DFT results

Cu3PTe4 [No. 215] by LDA => frequency of the lowest Γ-point optical mode (negative values denote imaginary frequencies) 50.42 cm-1
WZr2S2Se4 [No. 156] by rVV10 => frequency of the lowest Γ-point optical mode (negative values denote imaginary frequencies) 22.88 cm-1
Ta5Rh [P4/mmm] by PBEsol => frequency of the lowest Γ-point optical mode (negative values denote imaginary frequencies) 73.34 cm-1
Mg3Te2Se [No. 71] by vdW-DF2 => frequency of the lowest Γ-point optical mode (negative values denote imaginary frequencies) -64.36 cm-1
ordered Ga0.75Al0.25P0.25As0.75 [No. 156], +2% biaxial (0001) strain at constant perpendicular cell length by PET-OMat-S+D3(BJ) (machine-learned potential) => frequency of the lowest Γ-point optical mode (negative values denote imaginary frequencies) 48.82 cm-1
HfZnIn2N4 [No. 6] by r²SCAN => frequency of the lowest Γ-point optical mode (negative values denote imaginary frequencies) 81.55 cm-1
CS14 [No. 166] by rVV10 => frequency of the lowest Γ-point optical mode (negative values denote imaginary frequencies) 34.91 cm-1
ZnCuHf4 [No. 123] by MACE-MPA-0 (machine-learned potential) => frequency of the lowest Γ-point optical mode (negative values denote imaginary frequencies) 60.48 cm-1
NiAs-type ScTe [P63/mmc], +1% biaxial strain in the (11-20) plane by HSE06 => frequency of the lowest Γ-point optical mode (negative values denote imaginary frequencies) 118.8 cm-1
Hf3Ca2O8 [No. 12], shear strain of +1.5% between the [100] and [010] directions by r²SCAN => frequency of the lowest Γ-point optical mode (negative values denote imaginary frequencies) 88.40 cm-1, mean electronic dielectric constant ε∞ 3.600, n∞ (orientational average) 1.897
Ti2Pd2GeSi [R3m] by PBEsol => frequency of the lowest Γ-point optical mode (negative values denote imaginary frequencies) 65.04 cm-1
BCl3 [No. 176], pressure: 2 GPa by vdW-DF3-opt2 => frequency of the lowest Γ-point optical mode (negative values denote imaginary frequencies) 64.41 cm-1